[PET-MAD-S 1.6 (machine-learned potential)] K3MgCd2F9 (P-3m1, No. 164): mean atomic volume = 15 Å³ per atom
[DFT (PBEsol)] Fe3NiB2 (Fmm2, No. 42): mean atomic volume = 9 Å³ per atom
[DFT (r2SCAN)] MoWO6 (P4mm): mean atomic volume = 14 Å³ per atom
[DFT (PBEsol)] In4AlP3As2 (Cm, No. 8): mean atomic volume = 25 Å³ per atom
[MACE-MPA-0 (machine-learned potential)] RuCuBC (Amm2, No. 38): mean atomic volume = 9 Å³ per atom
[PET-MAD-S 1.6 (machine-learned potential)] Li2AsPSe4 (P1, No. 1): mean atomic volume = 22 Å³ per atom
[DFT-LDA] Sc6InGaN8 (Immm, No. 71): mean atomic volume = 11 Å³ per atom
[DFT (r2SCAN)] Sr3Ca4La (Im-3m, No. 229): mean atomic volume = 46 Å³ per atom
[DFT (r2SCAN)] GaAl4As3Sb2 (R3m, No. 160): mean atomic volume = 25 Å³ per atom
[DFT (r2SCAN)] W2TaMo (Ama2, No. 40): mean atomic volume = 17 Å³ per atom
[DFT (PBE)] tetragonal perovskite strontium hafnium oxide: mean atomic volume = 14 Å³ per atom
[SevenNet-l3i5 (machine-learned potential)] Ru3Al (Immm) (remark: doubtful: it relaxed to a cell whose proportions differ from the given one's by over 8%): mean atomic volume = 14 Å³ per atom
[r2SCAN+D3(BJ)] In2GaSeS3 (P3m1, No. 156): mean atomic volume = 25 Å³ per atom
[optB88-vdW] WMoS4 (P-6m2, No. 187): mean atomic volume = 18 Å³ per atom
[DFT-LDA] ZrVSi2 (Pmn2_1, No. 31): mean atomic volume = 15 Å³ per atom
[PET-MAD-S 1.6 (machine-learned potential)] Ti3CN2 (I4/mmm): mean atomic volume = 10 Å³ per atom